Computed values

crystal; symmetry; system; functional; remark; result
Tl₃SbO₃; R3m; -; PBE; -; "softest optical mode frequency at q = 0 (negative if unstable) -65.76 1/cm; one-third of the trace of the high-frequency dielectric tensor 6.730; long-wavelength refractive index n∞ averaged over polarisation directions 2.594"
Ni₃Pd₃Na₂Ge₄; P6/mmm; +1% uniaxial strain along [0001], other dimensions held; PBE; -; "DOS near EF (about ±0.4 eV) 0.400 states/eV per atom; strain energy 1.188 meV/atom; uniaxial tensile stress (negative in compression) 2.198 GPa"
InSnTe2; P4/mmm; -; vdW-DF-cx; -; softest optical mode frequency at q = 0 (negative if unstable) 37.35 1/cm
La₂AsO₂; I4/mmm; -; MACE-MPA-0 (machine-learned potential); without LO-TO splitting; ω_max(Γ) 451 1/cm
CoCrP; Pnma; -; PBEsol; -; net magnetic moment μ 0.53 μ_B/atom
TiMoN2; P63/mmc; +1% biaxial strain in the (0001) plane; revPBE; -; DOS near EF (about ±0.2 eV) 0.611 states/eV per atom
BeMgSe₄; P2₁/c; on the lattice of MgBeTe4; HSE06@PBE; -; calculated direct gap Eg,dir 1.976 eV
zinc tin nitride; R3m; -; PET-OMat-S+D3(BJ) (machine-learned potential); -; formation energy from the elements -0.01 eV per atom